DFT results

## trimethylgallium adsorbed on an adsorbate-free Al(111) surface, coverage 0.91 per nm², intact
r2SCAN+rVV10 results
remark: at best metastable, as a reacted form is lower in r2SCAN+rVV10
length of the shortest adsorbate-to-surface Ga-Al bond: 3.00 Å
largest Δr(Ga–C) upon adsorption: 0.042 Å